| compound | symmetry | method | FeSeS–FeTeS mixing energy (P2/m endmembers as reference) [meV per atom] |
|---|---|---|---|
| Fe2S2SeTe | Pm, No. 6 | PET-OMat-S (machine-learned potential) | 13.16 |